formula; symmetry; case; method; result
VTi2O4; Fdd2, No. 43; -; HSE06; "site magnetic moment (max.) 2.00 μB; μ0M 0.16 T; ferromagnetic stabilization energy relative to the lowest competing magnetic order 9 meV per magnetic atom"
L21 InAu2Sc(211) surface; -; -; r2SCAN; work function φ 4.05 eV
α-TeO2; -; -; diffusion Monte Carlo on cohesion (with LDA's fixed nodes, against r²SCAN+rVV10); cohesive energy correction ΔE_coh from diffusion quantum Monte Carlo -0.32 eV/atom
Ca3BO3As; P6_3/mmc, No. 194; -; r2SCAN; E_form -2.63 eV/atom
Pd2Au3; Cmcm; -; derived from r²SCAN and from the RPA on formation and cohesion (on r²SCAN's orbitals); absolute deviation of the functional's formation energy E_f from the RPA value 0.006 eV/atom
Ni3Zr7; P6_3mc, No. 186; -; r2SCAN; "shear modulus μ 31 GPa; modulus of elasticity in tension 85 GPa"
Hf2Ti2C3; C2/m; -; r2SCAN; "shear modulus μ 151 GPa; modulus of elasticity in tension 359 GPa"
SrAs2O6; P-31m, No. 162; -; r²SCANh; calculated energy band gap 5.49 eV
RbCu2S3; Cmcm; -; r2SCAN; atomic volume 21.9 Å3/atom
LiTcO4; P21/c; -; HSE06; calculated energy band gap 4.63 eV
Mo3Ir; Pm-3n; (100) surface; LDA; work function φ 4.79 eV
AgLaO2; R-3m, No. 166; -; r2SCAN; atomic volume 19.4 Å3/atom